At the r2SCAN meta-GGA level, Fe3Co3Pt2 (P4mm) shows a magnetic moment per atom of 1.90 μB/atom.

According to r2SCAN meta-GGA, Cr4VN3 (P63/mmc) (remark: doubtful) has a magnetic moment per atom of 1.00 μB/atom.

At the r2SCAN meta-GGA level, MnPd11 (Immm) (+1.6% isotropic strain within the (001) plane) (remark: not the ground state) shows a magnetic moment per atom of 0.66 μB/atom.

At the DFT (PBEsol) level, Co5Cu2 (Immm) shows a magnetic moment per atom of 1.14 μB/atom.

According to HSE12, VPd5As (P4/mmm) (remark: doubtful: the cell isn't fully relaxed) has a magnetic moment per atom of 0.32 μB/atom.

According to HSE06 hybrid DFT, CaTiF5 (C2/m) (at the lattice parameters of CaCrF5) has a magnetic moment per atom of 0.00 μB/atom.

At the TM level, FeRh3 (P63/mmc) (on the lattice of NbRh3) shows a magnetic moment per atom of 0.98 μB/atom.

At the r2SCAN meta-GGA level, Ni5Pt3 (I-4m2) shows a magnetic moment per atom of 0.66 μB/atom.

At the r2SCAN meta-GGA level, Ag2MnSeO6 (R3) shows a magnetic moment per atom of 0.30 μB/atom.

At the DFT-LDA level, Cd2WVN4 (P-6m2) (at the lattice parameters of Cd2WMoN4) shows a magnetic moment per atom of 0.05 μB/atom.

At the DFT (PBEsol) level, CrInTe4 (P2/m) (-4.5% uniaxial strain along [010]) shows a magnetic moment per atom of 0.00 μB/atom.

At the HSE06 hybrid DFT level, FeIn4 (Im-3m) shows a magnetic moment per atom of 0.58 μB/atom.

According to r2SCAN meta-GGA, Pt3Fe2Ni2 (Imm2) (15 GPa) has a magnetic moment per atom of 1.19 μB/atom.

At the M06-SX level, Gd2MoO6 (I-42m) shows a magnetic moment per atom of 1.56 μB/atom.

At the HSE06 hybrid DFT level, Ti4Nb4Mo4CoCu3 (P-43m) shows a magnetic moment per atom of 0.10 μB/atom.

At the DFT (PBEsol) level, MnIrNiAl (Pmmm) shows a magnetic moment per atom of 1.09 μB/atom.